DFT results

r2SCAN+U+rVV10 gives Mn$_4$(C$_2$O$_4$)(PO$_4$)$_2$·2H$_2$O [P2$_1$/c, #14] a bulk over shear modulus of 2.89, a longitudinal sound speed of 5.75 km/s, a transverse sound speed of 2.80 km/s, a mean sound speed of 3.14 km/s, a Debye temperature of 415 K and a minimum lattice thermal conductivity of 1.2 W/(m K).
r2SCAN+rVV10 gives SrYAuSe$_3$ [P2$_1$/m, #11] an electron mass (along b) of 0.21 m_e, an electron mass (at 5° from a) of 0.26 m_e and an electron mass (at 5° from the normal to the ab plane) of 1.2 m_e.
r2SCAN gives dicopper selenide (Cu$_2$Se) [P4$_3$2$_1$2, #96] a nearest neighbours (Cu–Se) of 2.38 Å.
r2SCAN+U gives Fe$_4$(P$_4$O$_{13}$)(PO$_4$)(P$_2$O$_7$) [P$\bar{1}$, #2] an energy of formation of -2.2 eV per atom.